Simulation summary

Calculations on a C atom (bonded to 1 N at 1.57 Å and 3 Si at 1.90 to 1.94 Å; bonded to the added N; 1.4 Å into the 4H-SiC from the interface at the Si face (0001) of 4H-SiC) at a Si dangling bond (backed by three C) with N in place of the Si (charge 0; 1.1 Å into the 4H-SiC from the interface at the Si face (0001) of 4H-SiC) in a stack of SiO2 on the polar faces of 4H-SiC with PBEsol ΔSCF on HSE06 geometries (remark: atoms' shifts narrowly missed their lab check; one small model of the interface) yield a C 1s binding energy minus its average over interior sites of the 4H-SiC without the defect of 1.23 eV, a ΔE_init(C 1s) relative to the mean binding energy inside defect-free 4H-SiC of 1.19 eV and a core-hole screening component of the carbon 1s XPS shift from the mean peak position inside the 4H-SiC without the defect of 0.04 eV. Calculations on the band of the Hf-O stretch of O bonded to Hf and Mo (mixed with the skeletal bend at Mo bonded to Cl, N and four O; the lower in wavenumber of 2 such; one mode per cell) at the reacting site after the step N-H* + MoO2Cl2 → N-MoO2Cl* + HCl on aminated monoclinic HfO2(001), with 3.8 bridging NH2 and 3.8 bridging OH per nm² (1.1 nm² cell) with DFT (PBEsol) (remark: such values missed their lab check in r2SCAN+rVV10; the product may have lower forms; less sure, as it couples to atoms that were held) yield a band position (harmonic approximation) of 389 cm-1. Calculations on the dissociation step *CNH → *NH + *C on the (110) facet of RuAl terminated by both Al and Ru with harmonic transition-state theory on r²SCAN+rVV10//rev-vdW-DF2 (remark: the same calculation in rev-vdW-DF2 missed its lab check on barriers; the slab's lower magnetic state isn't used) yield a log₁₀ of the forward rate constant k_f (s⁻¹) at 200 °C of 1.4, a log₁₀ of the forward rate constant k_f (s⁻¹) at 300 °C of 3.2, a log₁₀ of the forward rate constant k_f (s⁻¹) at 400 °C of 4.5 and a log10 of the reverse reaction rate per site in s⁻¹ at unit coverages and 300 °C of -2.7. Calculations on Re_Mo at the 71° mixed 1/2⟨111⟩ dislocation in cubic molybdenum (Im-3m) (1/2⟨111⟩(110) slip system, dislocation line along ⟨111⟩, one defect every 8.1 Å along the dislocation) with DFT (PBEsol) (remark: the same calculation in r2SCAN missed its lab check in other metals) yield a binding energy to the dislocation (positive = attractive) of 0.24 eV. With HSE06 on r²SCAN geometries, we obtain for an O atom (bonded to 1 In and 3 Zn; 2.38 Å from the defect) at an O vacancy (charge +2; the missing O was bonded to 1 Ga and 2 Zn; nearest metals Zn at 2.0 Å, Ga at 2.4 Å, Zn at 2.7 Å, Zn at 2.8 Å and Ga at 3.3 Å) in amorphous multicomponent oxide with In, Ga and Zn cations in a mole ratio of 2:1:3 (remark: such values missed their lab check; a learned potential made the glass; includes a lasting rearrangement of the glass) a ¹⁷O quadrupolar coupling constant C_Q of 2.02 MHz. Calculations on one H atom on free-standing monolayer h-BN, Stone–Wales defected (as landed from above on the face-asymmetric relaxed defect (upper side defined)) with r²SCAN+rVV10 (remark: the atom heals the defect) yield a highest harmonic vibrational frequency of the guest (sheet fixed) of 1636 cm-1, a 2nd highest guest harmonic frequency in the rigid-sheet approximation of 1288 cm-1 and a harmonic vib. freq. of the guest (3rd highest, fixed host) of 1018 cm-1. Calculations on the etch step CHF3(g) → CHF2 (on 1 As) + F (on 1 Ga) (CHF3 breaking its C-F bond) on pristine In0.5Ga0.5As(110) (1.46 nm² slab model) with r²SCAN+rVV10 (remark: the alloy is an ordered stand-in) yield a scissile F–C bond length in the transition structure of 1.95 angstrom and a lower limit for the imaginary reaction-coordinate frequency of the activated complex of 525 cm-1. Calculations on the gas-phase TaH(CH3O)4 + AlH3 ligand-exchange product complex before dissociation into TaH2(CH3O)3 and AlH2(CH3O) (singlet state) with ωB97M-V//ωB97X-D3(BJ) (remark: not checked against measurements) yield a ΔH_298 with respect to the isolated reactants of -166.2 kJ mol⁻¹.